{"compound": "NiCuAl", "space_group": "Cmcm", "system": "-1.2% biaxial strain in the (010) plane", "method": "PET-OMat-S (machine-learned potential)", "volume per atom [Å^3/atom]": 12}
{"compound": "Mg3Hf4Zr2 intermetallic", "space_group": "No. 2", "system": "under 1 GPa", "method": "SG4", "density of states within about 0.2 eV of the Fermi energy [states/eV per atom]": 0.578}